Computed values

rev-vdW-DF2 predicts that Al(iPr2AMD)(CH3) adsorbed on NiAl(110) with mixed Al–Ni termination (iPr-amd: N,N'-diisopropylacetamidinate) has a maximum C–N bond distance in the adsorbate of 1.50 Å.